Simulation summary

Q: What does HSE06 hybrid DFT give for V_O defect in the interface region of a-Al2O3 on a-InGaZnO4 (0.7 Å from interface 2 in a-InGaZnO4, coordinated by 1 Al, 1 Ga and 1 In) (remark: one site in one model; a metastable level; the glass itself may hold the carrier; this method missed its lab check; includes rebonding)?
A: The vertical trap level ET − EV(a-InGaZnO4) for charge +1 → 0 is 3.08 eV, the ionic relaxation energy in charge state 0 after a vertical transition from charge state +1 is 1.23 eV, the vertical trap level ET − EV(a-InGaZnO4) for charge 0 → +1 is 0.48 eV, the ionic relaxation energy in charge state +1 after a vertical transition from charge state 0 is 1.36 eV and the total mass-weighted displacement, +1/0 is 6.0 amu^½ Å.

Q: What does HSE06 hybrid DFT give for an O vacancy near the interface of amorphous HfO2 on amorphous InGaZnO4 (2.4 Å into the amorphous InGaZnO4 from interface 1, at a site bonded to 1 Ga + 2 In + 1 Zn) (remark: one site in one model; a metastable level; the glass itself may hold the carrier; includes a wider rearrangement of the stack; this method missed its lab check; includes rebonding)?
A: The vertical trap level ET − EV(a-InGaZnO4) for charge +1 → 0 is 3.32 eV, the ionic relaxation energy in charge state 0 after a vertical transition from charge state +1 is 0.94 eV, the vertical trap level ET − EV(a-InGaZnO4) for charge 0 → +1 is 1.34 eV, the ionic relaxation energy in charge state +1 after a vertical transition from charge state 0 is 1.05 eV and the total mass-weighted displacement, +1/0 is 19.1 amu^½ Å.

Task: estimate the HSE06 hybrid DFT result for V_O defect in the interface region of a-SiO2 on a-InGaZnO4 (3-coordinated site (all In) in amorphous InGaZnO4, 1.2 Å away from interface 2) (remark: one site in one model; a metastable level; the glass itself may hold the carrier; includes a wider rearrangement of the stack; not converged with the cell's size; a lower structure may be missing; this method missed its lab check; includes rebonding).
Answer: vertical trap level ET − EV(a-InGaZnO4) for charge +1 → +2 0.73 eV, ionic relaxation energy in charge state +2 after a vertical transition from charge state +1 1.74 eV and total mass-weighted displacement, +2/+1 23.5 amu^½ Å